{"compound": "tetragonal HfO₂", "system": "Si substitutional on Hf (Si_Hf), under +3% of biaxial strain in the (001) plane, 25% Si", "method": "GLLB-SC", "calculated widest gap near the Fermi level [eV]": 6.699, "calculated gap between filled and empty levels [eV]": 6.699, "observed": "undoped HfO2 (amorphous): band gap = 5.7 eV (electron energy loss spectroscopy)"}